otherwise H-terminated Si(110), band of the antisymmetric deformation of CH3 bonded to Si (2 modes per cell) at the reacting site before the step SiH2CH3* → SiH* + CH4(g) (at two bonded surface atoms (Si-SiH2CH3 and Si-H)), 1.3 nm² supercell by rev-vdW-DF2 (remark: not checked against measurements) => infrared intensity per cell for polarization perpendicular to the surface 1.1 km/mol
amorphous SiO2 surface model (OH coverage = 4.1 nm⁻²), band of the antisymmetric C-H stretch of CH2 bonded to C and N (2 modes per cell) at the reacting site before the step O-H* + O-Hf(NEtMe)3* → (O)2Hf(NEtMe)2* + HNEtMe (earlier: Hf(NEtMe)4 binds at O-H and loses NEtMe as HNEtMe), 1.5 nm² supercell by rev-vdW-DF2 (remark: not checked against measurements; one small patch, and a learned potential made the glass) => infrared intensity per cell for polarization perpendicular to the surface 5.7 km/mol